Within rVV10, InPbAsI2 (P-6m2) (on the lattice of YPbAsI2) (remark: doubtful) is found to have a density of states within about 0.2 eV of the Fermi level of 0.222 states/eV per atom.
Ge2Ga2Te5 (P-3m1) ((0001)-plane biaxial strain: +1.6%, cell clamped out of plane) was studied in rev-vdW-DF2, where its mean distance to the nearest neighbour equals 2.864 Å, its shortest distance from Ge to its first shell of neighbours equals 2.922 Å and its longest distance from Ge to its first shell of neighbours equals 2.999 Å.
Within rVV10, NbMoS4 (Cm) is found to have a volume of 19.1 Å³/atom.
Within PET-OMAD-S (machine-learned potential), GeSi2O6 (C222) ((010)-plane biaxial strain: +1.6%, cell clamped out of plane) is found to have an energy relative to the unstrained cell of 6.365 meV/atom and a mean in-plane stress, positive in tension of 4.254 GPa.
CoPd2Ni (P4/mmm) (+3% biaxial strain in the (110) plane) was studied in MACE-MPA-0 (machine-learned potential), where its energy relative to the unstrained cell equals 22.09 meV/atom and its mean in-plane stress, positive in tension equals 8.403 GPa.
Within PBE+D3, CsCl-type LaHg (Pm-3m) is found to have a density of states within about 0.2 eV of the Fermi level of 1.408 states/eV per atom and a mean Fermi velocity of 3.385 10⁵ m/s.
Ba2CaOsO6 (Fm-3m) (+2.25% biaxial strain in the (111) plane) was studied in r2SCAN, where its density of states within about 0.2 eV of the Fermi level equals 0.444 states/eV per atom, its spin polarisation near the Fermi level equals 100 % and its largest spin moment on one atom equals 0.960 μB.
A 2D sheet of Sn2SbPCl2 (same cell size and shape as Sn2AsPCl2) was studied in PBEsol+D3(BJ), where its computed smallest direct gap equals 0.828 eV.